Simulation summary

Compound	Symmetry	System	Theory	Calculated band gap [eV]	measured
triclinic ZrMgNa2SeS3	P1	-	DFT-r2SCAN	1.20	-
orthorhombic Ti5Sb	Cmmm	-	DFT-HSE06	0.00	-
trigonal SnMg5S4Te2	P3m1	on the lattice of Mg5ZnS4Te2	DFT-HSE06	1.74	-
triclinic C7H7N5O2S	P-1	-	HSE06+D3(BJ)	4.83	-
C17H22B10	P-1	-	HSE06+D3(BJ)	2.66	-
tetragonal InPd2Hf	P4/mmm	-	DFT-HSE06	0.00	InPd2Hf (Heusler, Fm-3m): band gap 0 eV (a metal, no gap)
hexagonal BiLiO2	P63/mmc	-	DFT-HSE06	1.44	-
hexagonal VReS2Se2	P-6m2	-	r2SCAN+rVV10	0.00	-
trigonal NbMg2O3	P-3m1	on the lattice of Mg2VO3	PBEsol+DMFT	0.00	-
hexagonal SnAl4C2Se	P-6m2	on the lattice of Sc4SnC2Se	optB86b-vdW	0.00	-
Ga5In3N7As	P3m1	-	DFT-HSE06	0.00	-
MAX-phase GaNb2C	-	+0.5% uniaxial strain along [0001]	HISS+SOC	0.00	-
tetragonal MnNaKH6	P4/nmm	-	HSE06+SOC	3.98	-
tetragonal Al4Ir5Hf	P4/mmm	+2.25% uniaxial strain along [001], other dimensions held	BLYP	0.00	-
rhombohedral Ni3Fe2Mn2	R3m	-	DFT-PBEsol	0.00	-
rhombohedral AgNCO	R3m	-	GW (G₀W₀@r2SCAN)	4.11	-